Computed values

Q: What does transition-state theory on HSE06-D3(BJ)//r2SCAN+rVV10 (no better than guessing on published processes) give for the initial uptake of GeH4 with no inhibitor on clean p(2×2)-reconstructed Si(100) surface with asymmetric dimers compared with amorphous HfO$_{2}$ bearing 6.7 OH groups per nm² (precursor partial pressure 10 Pa) (remark: r2SCAN+rVV10 missed its lab check on sticking probabilities; first steps on ideal surfaces, not a film's selectivity; one patch of a glass that a learned potential made; the limits are for a further step that takes 1 s or no time; this approach missed its lab check on selectivity; uptake on bare Si may be too low)?
A: The lower limit on log10 of the uptake rate on the bare Si surface normalized to that on HfO$_{2}$ at 400 °C is 5.7, the lower limit on log10 of the uptake rate on the bare Si surface normalized to that on HfO$_{2}$ at 500 °C is 5.1, the lower limit on log10 of the uptake rate on the bare Si surface normalized to that on HfO$_{2}$ at 600 °C is 4.3, the log₁₀ of the bare Si to HfO$_{2}$ uptake-rate ratio at 400 °C (upper limit) is 10.7, the log₁₀ of the bare Si to HfO$_{2}$ uptake-rate ratio at 500 °C (upper limit) is 9.4 and the log₁₀ of the bare Si to HfO$_{2}$ uptake-rate ratio at 600 °C (upper limit) is 8.1.